First-principles data

crystal & space group & theory & remark & volume [Å³ per atom] \\
\hline
Ba2Mg6In & C2/m, No. 12 & r²SCAN+D3(BJ) & - & 30 \\
SrSiAs2 & I-42d, No. 122 & HSE06 & - & 25 \\
YMoN3 & Ama2 & PET-OMat-S (machine-learned potential) & - & 15 \\
Zr2NiP2 & P63/mmc, No. 194 & PBEsol & - & 16 \\
gamma-germanium nitride & Fd-3m, No. 227 & LDA & - & 10 \\
Ba3RuPd4Au4 & P2, No. 3 & PET-OMat-S (machine-learned potential) & - & 22 \\
Mn2FeCo & I-4m2, No. 119 & PBEsol & doubtful & 10 \\
Mg2CdZn2Te5 & I-4m2, No. 119 & PET-OMAD-S (machine-learned potential) & - & 31 \\